Simulation summary

Task: estimate the r2SCAN result for KYbP2O7·2H2O (P21/c, #14).
Answer: effective density of valence states at 300 K 9.1e+20 per cm³, distance to the next valence band of its spin 0.00 eV and distance to the valence top of the other spin 0.14 eV

Task: estimate the r2SCAN result for La8Co2Pd3 (C2/m).
Answer: nearest neighbours (La–Co) 2.59 Å and nearest neighbours (La–Pd) 2.95 Å

Q: What does r2SCAN+rVV10 give for CsRb5Cl6 (C2/m, #12)?
A: The field gradient Vzz (Cs) is 0.44 ×10²¹ V/m², the field gradient's asymmetry (Cs) is 0.24, the quadrupole coupling size (Cs) is 0.036 MHz and the highest NQR line (Cs) is 0.008 MHz.

Q: What does r2SCAN shifted to the HSE06 gap give for Sr2RhSbO6 (P21/c, #14)?
A: The refractive index at long wavelengths is 2.30, the electronic permittivity is 5.28, the refractive index at 589 nm is 2.58, the birefringence at long wavelengths is 0.029, the birefringence at 589 nm is 0.045 and the onset of direct absorption at 1 per μm is 2.28 eV.